First-principles data

Calculations on a neutral S-site vacancy (V_S) (next to 3 W) in ordered W0.5Mo0.5S2 (P-6m2) (biaxially strained by +2.25% in the (0001) plane, supercell of 24 atoms, pure-element chemical potentials) with MACE-MPA-0+D3(BJ) (machine-learned potential) yield an energy of formation of 3.6 eV.

With PBE, we obtain for SrCa3 (Pm-3m) a cell volume per atom of 45 Å^3/atom.